Computed values

Compound  Theory  Remark  G$_{ads}$ (harmonic), 10 Pa, 200 °C [eV]  G$_{ads}$ (harmonic), 10 Pa, 300 °C [eV]  G$_{ads}$ (harmonic), 10 Pa, 400 °C [eV]
CH$_2$CNH adsorbate on CoSi$_2$(111), Si-terminated  optB88-vdW//rev-vdW-DF2  the same calculation in rev-vdW-DF2 missed its lab check on binding energies  -0.66  -0.37  -0.09
NbH3Cp2 adsorbed on Si-terminated NbSi2(10-12)  optB88-vdW//rev-vdW-DF2  the same calculation in rev-vdW-DF2 missed its lab check on binding energies  -0.19  0.08  0.36